Crystal  Case  Functional  Remark  Result
gaseous Ni(MeCp)H  name: hydrido(methylcyclopentadienyl)nickel  ωB97X-D3(BJ)  -  Hirshfeld charge on the Ni atom 0.20 e; Hirshfeld charge on the methylcyclopentadienyl ligand -0.03 e; Hirshfeld charge on the lone H on the central Ni -0.17 e; Hirshfeld spin population on the Ni atom 1.62; Hirshfeld spin population on the methylcyclopentadienyl ligand 0.33; Hirshfeld spin population on the lone H on the central Ni 0.05
gaseous Ni(C2Me2)(CO)3⁺  doublet, cation of: (2-butyne)tricarbonylnickel  ωB97X-D3(BJ)  -  Hirshfeld charge on the Ni atom 0.14 e; Hirshfeld charge on the 2-butyne ligand 0.30 e; least positive Hirshfeld charge on one carbonyl ligand 0.18 e; most positive Hirshfeld charge on one carbonyl ligand 0.20 e; Hirshfeld spin population on the Ni atom 0.93; Hirshfeld spin population on the 2-butyne ligand 0.04
gaseous NiCp(allyl)⁻  doublet, anion of: (allyl)(cyclopentadienyl)nickel  ωB97X-D3(BJ)  -  Hirshfeld charge on the Ni atom 0.08 e; Hirshfeld charge on the cyclopentadienyl ligand -0.55 e; Hirshfeld charge on the allyl ligand -0.53 e; Hirshfeld spin population on the Ni atom 0.81; Hirshfeld spin population on the cyclopentadienyl ligand 0.08; Hirshfeld spin population on the allyl ligand 0.11
gaseous NiCl(OH)  name: chloro(hydroxo)nickel  ωB97X-D3(BJ)  -  Hirshfeld charge on the Ni atom 0.44 e; Hirshfeld charge on the Cl atom -0.25 e; Hirshfeld charge on the hydroxo ligand -0.19 e; Hirshfeld spin population on the Ni atom 1.62; Hirshfeld spin population on the Cl atom 0.13; Hirshfeld spin population on the hydroxo ligand 0.25
gaseous Ni(CO)3(PF3)⁺  doublet, cation of: tricarbonyl(trifluorophosphine)nickel  ωB97X-D3(BJ)  -  Hirshfeld charge on the Ni atom 0.13 e; Hirshfeld charge on each carbonyl ligand 0.19 e; Hirshfeld charge on the trifluorophosphine ligand 0.31 e; Hirshfeld spin population on the Ni atom 0.92; Hirshfeld spin population on each carbonyl ligand 0.01; Hirshfeld spin population on the trifluorophosphine ligand 0.06
gaseous Ni(EtCp)⁻  triplet, anion of: (ethylcyclopentadienyl)nickel  ωB97X-D3(BJ)  a ground state's spin is unsure  Hirshfeld charge on the Ni atom -0.35 e; Hirshfeld charge on the ethylcyclopentadienyl ligand -0.65 e; Hirshfeld spin population on the Ni atom 1.81; Hirshfeld spin population on the ethylcyclopentadienyl ligand 0.19
gaseous Ni(CO)2(CNMe)⁻  doublet, anion of: dicarbonyl(methyl isocyanide)nickel  ωB97X-D3(BJ)  -  Hirshfeld charge on the Ni atom -0.19 e; Hirshfeld charge on each carbonyl ligand -0.23 e; Hirshfeld charge on the methyl isocyanide ligand -0.34 e; Hirshfeld spin population on the Ni atom 0.07; Hirshfeld spin population on each carbonyl ligand 0.20; Hirshfeld spin population on the methyl isocyanide ligand 0.53
gaseous Ni(N2)⁻  doublet, in loosely held pieces, anion of: (dinitrogen)nickel  ωB97X-D3(BJ)  -  Hirshfeld charge on the Ni atom -0.95 e; Hirshfeld spin population on the Ni atom 1.00